Computed values

r2SCAN+rVV10 predicts that KCs2P [#194] has an εs of 12.
r2SCAN meta-GGA predicts that KScP2O7 [P312] has an εs of 7.